Calculated properties

| Compound | Space group | Case | Method | Remark | Result |
|---|---|---|---|---|---|
| MgZr2Rh | P4mm | - | DFT (r2SCAN) | - | frequency of the lowest Γ-point optical mode (negative values denote imaginary frequencies) 126.2 1/cm |
| chalcopyrite ZnGeAs₂ | - | +3.6% biaxial strain in (001), no Poisson relaxation | DFT (r2SCAN) | - | frequency of the lowest Γ-point optical mode (negative values denote imaginary frequencies) 77.76 1/cm |
| BeZn3S4 | P-43m | -0.8% uniaxial strain along [001] | DFT (PBEsol) | - | frequency of the lowest Γ-point optical mode (negative values denote imaginary frequencies) 95.91 1/cm; average high-frequency dielectric constant 5.890; static refractive index n(0) averaged over directions 2.427; Δn (n_e − n_o) -0.009 |
| Fe6SnSi | P4/mmm | - | DFT (r2SCAN) | doubtful: it relaxed to a cell whose proportions differ from the given one's by over 8% | frequency of the lowest Γ-point optical mode (negative values denote imaginary frequencies) 113.4 1/cm |
| Cu₂Cr₃ | I4/mmm | P = 4 GPa | MACE-MPA-0 (machine-learned potential) | doubtful: it relaxed to a cell whose proportions differ from the given one's by over 8% | frequency of the lowest Γ-point optical mode (negative values denote imaginary frequencies) 109.0 1/cm |
| Zn₄CdSe₄Te | Imm2 | - | Stillinger-Weber (force field) | - | frequency of the lowest Γ-point optical mode (negative values denote imaginary frequencies) 50.07 1/cm |
| Au₄Nb | I4/m | - | vdW-DF-cx | - | frequency of the lowest Γ-point optical mode (negative values denote imaginary frequencies) 86.68 1/cm |
| HgCd₂Mg₂Te₅ | Imm2 | under biaxial strain of -0.8% in the (100) plane | DFT (r2SCAN) | - | frequency of the lowest Γ-point optical mode (negative values denote imaginary frequencies) 22.64 1/cm; average high-frequency dielectric constant 6.968; static refractive index n(0) averaged over directions 2.640 |